1. YMnFeO5 (Pbam): r2SCAN+U net magnetization 0.25 μB per atom
2. Li4NiFe3(PO4)4 (Pm): r2SCAN+U net magnetization 0.07 μB per atom
3. MgCrP2O7 (C2): r2SCAN+U (remark: the magnetic order is undecided) net magnetization 0.00 μB per atom
4. RbCuMnS2 (I-4m2): r2SCAN meta-GGA net magnetization 0.00 μB per atom
5. Sr12Fe8O27 (P-1): r2SCAN+U (remark: the magnetic order is undecided) net magnetization 0.72 μB per atom
6. ordered In0.5GaAl0.5O3 (C2/c): DFT (PBEsol) net magnetization 0.00 μB per atom
7. Ra5Nb4O15 (P-3m1): r2SCAN meta-GGA net magnetization 0.00 μB per atom
8. Mg2VN3 (Cmc2_1): r2SCAN+rVV10 net magnetization 0.00 μB per atom
9. NiTi3S6 (R-3): r2SCAN meta-GGA net magnetization 0.03 μB per atom
10. palmierite-type Ba3Nb2O8: r2SCAN0 net magnetization 0.00 μB per atom
11. Ta3AlC4 (Pm-3m): r2SCAN meta-GGA net magnetization 0.00 μB per atom
12. Y8Ge5Sb (I-4): r2SCAN meta-GGA (remark: the magnetic order is undecided) net magnetization 0.05 μB per atom